Calculated properties

Task: estimate the CCSD(T)//ωB97X-D3(BJ) result for the gas-phase dissociative electron attachment e⁻ + GeH2I2 → GeHI2⁻ + H (remark: not checked against measurements).
Answer: thermochemical reaction threshold ΔE(0 K) 0.03 eV

Q: What does r²SCAN ΔSCF give for a Zn atom (with a share of the trapped electrons; neighbours O at 1.95, 1.99 and 2.02 Å; nearest metal Zn at 2.44 Å; 3.89 Å from the defect) at an O vacancy holding one H (charge -1; as H on metal; the missing O was bonded to 4 Zn; nearest metals Zn at 1.8 Å, Zn at 1.9 Å, Zn at 2.1 Å, Zn at 2.7 Å and Zn at 3.1 Å) in amorphous InZnO_x (In/Zn = 1/5) (remark: not checked against measurements; a learned potential made the glass; it may ionize in a larger cell; metals trap two of the electrons, and in HSE06 such forms are almost never as stable as charge +1; without the cell's charged background, about 0.2 eV higher per unit of positive charge)?
A: The Zn 2p binding energy relative to the average for zinc in the defect-free film is -0.07 eV.

Q: What does r²SCAN+rVV10 give for the reaction MoO2Cl2 → MoOCl2* + O* at a full inhibitor layer of acetylacetone (enol) (bound by Hacac → C5H7O2* + ½ H2; 2.7 per nm²) on bare W(110) slab (surface cell area 1.48 nm²) (remark: not checked against measurements; from a constrained structure, not a true saddle; the top may be a constrained point on the way into the layer)?
A: The transition-state energy relative to the separated reactants is -0.27 eV and the change in transition-state energy due to the inhibitor (inhibited − uninhibited, most favorable site on each) is 4.75 eV.

Task: estimate the r²SCAN-D4//PBE0-D3(BJ) result for the gas-phase reaction FeCpEt(CO)2 → FeEt(CO)2 + Cp (remark: not checked against measurements).
Answer: bond dissociation enthalpy at 298 K 314.3 kJ/mol

Q: What does GGA-PBEsol give for a 2-atom Mo cluster on θ-TaN(0001), with a full layer of NH in the places of the next N (unreacted with the surface) (remark: the same calculation in r2SCAN+rVV10 missed its lab check; rests on an intact structure that is metastable against reacting with the surface; an idealized termination)?
A: The energy of the heaped or upright form less the flat-lying form is 0.30 eV.

Task: estimate the RPBE//rev-vdW-DF2 result for AlH(dmap) adsorbed on Cu(111) (dmap: 1-dimethylamino-2-propoxide) (remark: the same calculation in rev-vdW-DF2 missed its lab check).
Answer: reaction energy of formation from solid aluminum and the gases CH4, H2O, NH3 and H2 4.37 eV

Task: estimate the r²SCAN + SOC result for L12 YPd3 (crystal structure from r2SCAN).
Answer: average Fermi velocity 7.42 ×10⁵ m/s

Task: estimate the transition-state theory on RPBE//r²SCAN+rVV10 result for the reaction Cl* + H* → HCl(g) (recombinative desorption) at the two atoms of one dimer (Ge-Cl and Ge-H) on otherwise clean pseudomorphic Si0.5Ge0.5(001)-2×1 on Si (−2.0% in-plane strain) (2.36 nm² supercell) (remark: r2SCAN+rVV10 missed its lab check on barriers; one random arrangement of the alloy; the products lie above the transition state; the reference surface relaxed to a lower form).
Answer: log10 of k in 1/s for the activated step at a temperature of 400 °C 2.1, log10 of k in 1/s for the activated step at a temperature of 600 °C 4.6, log10 of k in 1/s for the activated step at a temperature of 800 °C 6.3 and log10 of k in 1/s for the activated step at a temperature of 1000 °C 7.4

Q: What does r²SCAN with HSE06 band edges give for the point defect Fe_i in bixbyite In2O3 (remark: a lower state may be missing; an unsure finite-size correction)?
A: The E_ZPL (hole capture, initial charge +2) is 1.52 eV, the Franck–Condon relaxation energy on hole trapping by the +2 charge state is 0.88 eV, the ⟨ħω⟩ (h⁺ capture, initial q = +2) is 46 meV, the lower limit of the Huang-Rhys parameter for hole capture at q = +2 is 19.0, the classical energy barrier for hole capture by multiphonon emission at charge +2 is 0.11 eV and the emission bandwidth at 300 K for hole capture by a center of charge +2 is 0.56 eV.

Q: What does HSE06 on r²SCAN geometries give for the perfect dislocation of pure screw character in indium phosphide (InP) [#216] (Burgers vector 1/2⟨110⟩, line along ⟨110⟩, core structure: shuffle set, in the middle of a six-membered ring, dipole array with cores 20 Å apart) (remark: not checked against measurements)?
A: The E_core + Eel per unit length of dislocation is 0.706 eV/Å.

Task: estimate the r²SCAN + harmonic transition-state theory result for a normal As–As bond in the vicinity of the GaAs(001)/Al2O3 interface (GaAs with As termination) (1.0 Å into the GaAs from interface 1, the upper As-terminated (001) face of GaAs against Al2O3, total charge 0, reaction: As-As + H2 → As-H + H-As) (remark: one path at one site in one model; only H's modes are counted, with one too many at the saddle; no tunnelling; not checked against measurements).
Answer: forward H/D kinetic isotope effect at 125 °C 1.7, forward H/D kinetic isotope effect at 400 °C 1.4, kH/kD for the reverse reaction at 125 °C 1.2 and kH/kD for the reverse reaction at 400 °C 1.1

Task: estimate the r²SCAN+rVV10 result for the band of the symmetric N-C stretch of CH3 bonded to N (mixed with the rock of CH3 bonded to N; one mode per cell) at the reacting site after the step O-H* + Mo(NtBu)2(NMe2)2 → O-Mo(NtBu)2(NMe2)* + HNMe2 on α-cristobalite SiO2(101) surface with 4.9 single silanol groups per nm² (1.6 nm² surface cell) (remark: such values missed their lab check in r2SCAN+rVV10; the product may have lower forms).
Answer: vibrational frequency in the harmonic approximation 980 cm⁻¹ and ω_harm (D in place of H) 841 cm⁻¹

Q: What does r²SCAN give for an O atom (bonded to 2 In and 1 Ga; 3.83 Å from the defect) at an O vacancy holding one H (charge +1; as H on metal; the missing O was bonded to 3 In and 1 Ga; nearest metals Ga at 1.8 Å, In at 2.3 Å, In at 2.4 Å, In at 2.8 Å and In at 3.7 Å) in amorphous InGaO_x (In/Ga = 3/1) (remark: such values missed their lab check; a learned potential made the glass)?
A: The electric quadrupole coupling constant C_Q of the O-17 nucleus is 5.29 MHz and the quadrupolar asymmetry is 0.28.

Q: What does RPBE//rev-vdW-DF2 give for an adlayer of SiCl on Ni-terminated δ-Ni2Si(100) (axes b < a < c) (1.05 nm² cell) (remark: not checked against measurements; lies above a mixture of thinner and denser layers in rev-vdW-DF2)?
A: The ΔEf per adsorbate at θ = 2.9 nm⁻² (ref. SiH4(g), HCl(g), H2(g)) is -1.40 eV and the ΔEf per adsorbate at θ = 3.8 nm⁻² (ref. SiH4(g), HCl(g), H2(g)) is -1.34 eV.

Q: What does r²SCAN give for an In atom (bonded to 5 O; 3.50 Å from the defect) at an O vacancy holding two H (charge 0; as two H on metals; the missing O was bonded to 1 In and 3 Zn; nearest metals Zn at 1.9 Å, Zn at 2.1 Å, In at 2.1 Å, Zn at 2.8 Å and Zn at 3.3 Å) in amorphous In-Ga-Zn-O (In:Ga:Zn = 3:1:1) (remark: such values missed their lab check, which had only other elements; a learned potential made the glass; the sign means little, as η is near 1)?
A: The C_Q (e²qQ/h) of ¹¹⁵In is 279 MHz and the quadrupolar asymmetry is 0.93.

Task: estimate the rev-vdW-DF2 result for MoF5* on Si-terminated tetragonal MoSi2(112) with H* preadsorbed at 7.3 nm⁻² (supercell area of 1.24 nm²) (remark: the surface itself rearranges; the layer rearranges into a higher form than its reference, and a lower one may exist).
Answer: nearest-neighbour distance from adsorbate Mo to surface Mo 2.85 angstrom, nearest surface Si distance from adsorbate Mo 2.87 angstrom, nearest surface Si distance from adsorbate F 1.72 angstrom and longest Mo–F bond in the adsorbed species 2.29 angstrom

Task: estimate the GGA-PBEsol result for perovskite SrHfO3 with 1 Mg for Sr in 8 formula units (stress-free, space group Pm, pseudocubic axes a ≤ b ≤ c, single domain at 0 K and fixed strain) (remark: the same calculation in r2SCAN+rVV10 missed its lab check).
Answer: mean static relative permittivity 27.2, static dielectric tensor component εaa 27.2, total (electronic + ionic) dielectric constant along b 27.4 and static relative permittivity along the c axis 26.9

Task: estimate the HSE06 on r²SCAN geometries result for an In atom (bonded to 6 O; 2.76 Å from the defect) at an O vacancy holding two H (charge +2; as one H on metal and a hydroxyl; the missing O was bonded to 2 In and 2 Zn; nearest metals In at 2.2 Å, In at 2.6 Å, Zn at 2.7 Å, Zn at 3.0 Å and In at 3.8 Å) in amorphous In-Ga-Zn oxide (In:Ga:Zn = 2:1:2) (remark: such values missed their lab check, which had only other elements; a learned potential made the glass; the structure isn't a minimum in HSE06).
Answer: C_Q (e²qQ/h) of ¹¹⁵In 328 MHz

Q: What does rev-vdW-DF2 give for the transfer of CH3CH(CH2)CH3 from adsorbed Al(CH3CH(CH2)CH3)I to the Al-terminated Al3Ti(110) surface leaving adsorbed AlI (remark: this method puts whole depositions too far uphill)?
A: The ΔE of reaction with adsorbates at infinite separation is 0.50 eV.

Q: What does ωB97M-V//ωB97X-D3(BJ) give for gaseous IrF2(NH2) (name: amidodifluoroiridium)?
A: The E(triplet) − E(singlet) is 0.16 eV.

Task: estimate the B2GP-PLYP-D3(BJ)//ωB97X-D3(BJ) result for gaseous Ru(CO)(PMe3) (name: carbonyl(trimethylphosphine)ruthenium) (remark: not checked against measurements; a ground state's spin is unsure).
Answer: ionisation energy (vertical) 6.36 eV, adiabatic IP 6.22 eV and adiabatic electron affinity (EA_a) 0.78 eV

Task: estimate the RPBE//r²SCAN+rVV10 result for the reaction WCl4* → WCl3* + Cl* (further dissociation; following WCl5 → WCl4* + Cl*; the grafted W is bonded to four Mo of the surface) on unpassivated Mo(110) surface (1.12 nm² supercell) (remark: not checked against measurements).
Answer: forward activation energy 0.23 eV

Q: What does HSE06 ΔSCF on r²SCAN+rVV10 geometries give for a Si atom (in Cl2HSi; bonded to H and 2 Cl, and to Si of the surface) of the adsorbed product of the step Si-H* + SiHCl3 → Si-SiHCl2* + HCl on H/Si(100)-(2×1) (1 ML, one H per dimer atom) (0.85 nm⁻² coverage) (remark: not checked against measurements; the product may have lower forms)?
A: The Si 2p3/2 binding energy shift vs. gaseous SiHCl3 (reference Si bonded to H and 3 Cl) is -3.14 eV.

Task: estimate the GGA-PBEsol result for Au at the coincidence interface of Cu(111) with bcc Ta(110) (one solute atom per 0.78 nm², with Ta strained 3.1% and -2.7% to fit a 14:10 surface-cell match at 10.2° rotation) (remark: the same calculation in r2SCAN missed its lab check; an idealized interface, with no sites tried inside the Ta; the conductor would break within itself first).
Answer: ΔW_sep per solute atom (Rice-Wang), solute on the Cu fracture surface, negative for embrittlement -0.17 eV

Q: What does r²SCAN-D4//ωB97X-D3(BJ) give for the gas-phase electron-impact dissociative ionization e + AlCl(NH2)2 → AlCl(NH2)⁺ + NH2 + 2e (remark: not checked against measurements)?
A: The thermochemical reaction threshold ΔE(0 K) is 11.74 eV.

Task: estimate the PBEsol + Boltzmann transport with a constant mean free path result for the Ca-Au-In compound CaAuIn2 [#63] (r²SCAN geometry, a < c < b setting) (remark: the same calculation in r2SCAN missed its lab check).
Answer: ordinary RH at 295 K (H ∥ a, low-field limit, negative if electron-like) -1.30 ×10⁻¹⁰ m³/C, low-field ordinary Hall constant at 295 K for a field applied along the b direction (positive if hole-like) 2.69 ×10⁻¹⁰ m³/C, low-field ordinary Hall coefficient RH at 295 K for B ∥ c 2.59 ×10⁻¹⁰ m³/C and direction-averaged ordinary low-field Hall coefficient RH at 295 K (negative for electrons) 1.33 ×10⁻¹⁰ m³/C

Q: What does r²SCAN+rVV10 give for the reaction H(g) → H(surface) on initially bare Ir(111), after adsorbing 23.6 H per nm² (0.76 nm² cell) (remark: this method missed its lab check)?
A: The mean energy change of the reaction on going from zero to this coverage is -2.75 eV.

Q: What does PBEsol ΔSCF on r²SCAN+rVV10 geometries give for a Ta atom (in C8H24N4Ta; bonded to 4 N, and to Rh of the surface) of reacted Ta(NMe2)5 (split into C8H24N4Ta (on Rh) and C2H6N (on Rh)) on bare Rh(111) (coverage 1.01 per nm²) (remark: not checked against measurements; other products may be lower; less sure for a transition metal in a compound)?
A: The core-level Ta 4f7/2 binding-energy shift (relative to Ta bonded to 5 N in gaseous Ta(NMe2)5, after adding the adsorbate-free surface's work function) is 0.14 eV.

Task: estimate the r²SCAN+rVV10 result for one hafnium atom on free-standing monolayer 1H-MoS2 with a vacancy of one molybdenum and three of its sulfur neighbours (cut from the upper face) (remark: this method missed its lab check).
Answer: E_ads at the most favorable site, referenced to the isolated atom, positive for binding 8.77 eV, formation energy at the most stable site, referenced to bulk Hf -2.08 eV and relative energy of the deepest site (zero: adatom on pristine sheet) -5.97 eV

Task: estimate the PBE0-D3(BJ)//ωB97X-D3(BJ) result for the MoBr2(CO)2⁻ + CO channel of dissociative attachment to MoBr2(CO)3 in the gas phase (remark: not checked against measurements; a ground state's spin is unsure).
Answer: thermochemical reaction threshold ΔE(0 K) -1.81 eV

Task: estimate the LAK + Boltzmann transport with a constant relaxation time result for calcium rhodium boride (CaRh2B2) [#70] (r2SCAN-relaxed structure, a < b < c) (remark: the same calculation in r2SCAN missed its lab check on Hall coefficients for a constant mean free path).
Answer: ordinary RH at 295 K (H ∥ a, low-field limit, negative if electron-like) 16.9 ×10⁻¹⁰ m³/C, low-field ordinary Hall constant at 295 K for a field applied along the b direction (positive if hole-like) 3.47 ×10⁻¹⁰ m³/C, low-field ordinary Hall coefficient RH at 295 K for B ∥ c -8.17 ×10⁻¹⁰ m³/C and direction-averaged ordinary low-field Hall coefficient RH at 295 K (negative for electrons) 4.08 ×10⁻¹⁰ m³/C

Task: estimate the HSE06-D3(BJ)//r²SCAN+rVV10 result for the etch step (*N)2(*NH)Si(NH2) + HF(g) + HF(g) → (*N)2(*NH)SiF + HF(g) + NH3(g) (HF replacing NH2, with a second HF as the proton's relay) on β-Si3N4(0001) with 6.0 × 10^14 cm⁻² NH2 and 6.0 × 10^14 cm⁻² NH (1.50 nm² supercell) (remark: r2SCAN+rVV10 missed its lab check on barriers; a higher saddle may lie on the way; the saddle covers only a later part of the step; the saddle covers only part of the step).
Answer: Ea,rev (from the adsorbed products) 1.31 eV